At the PBEsol+SOC level, B substituting for Ni in Ba3NiO4 [R-3c] (1 in 4) shows a M_tot per cell of 4.984 μ_B, a largest atomic spin magnetic moment of 1.143 μ_B and a max. abs. orbital moment on a single atom of 0.435 μ_B.

According to PBEsol, the (10-10) surface of Zr2Co3Al [P63/mmc] (4.4 Å film) has a magnetic moment per atom of 0.20 Bohr magnetons per atom.